First-principles data

Q: What does r2SCAN meta-GGA give for Y3GaSi (Cmmm)?
A: The elastic constant C11 is 146 GPa, the elastic constant C12 is 35.5 GPa, the elastic constant C13 is 42.6 GPa, the elastic constant C22 is 143 GPa, the elastic constant C23 is 48.6 GPa and the elastic constant C33 is 108 GPa.

Task: estimate the r2SCAN meta-GGA result for Cu2GeSe2S (Imm2).
Answer: elastic constant C11 104 GPa, elastic constant C12 39.5 GPa, elastic constant C13 65.5 GPa, elastic constant C22 126 GPa, elastic constant C23 54.0 GPa and elastic constant C33 93.8 GPa

Q: What does r2SCAN meta-GGA give for Ga5Al (I4/mcm) (remark: elastically unstable)?
A: The density is 5.68 g cm⁻³.

Q: What does HSE06 hybrid DFT give for Ba2BrF3 (P-3m1)?
A: The calculated lowest direct bandgap is 6.70 eV, the calculated Eg (with SOC) is 6.53 eV and the calculated smallest direct gap including spin–orbit coupling (SOC) is 6.53 eV.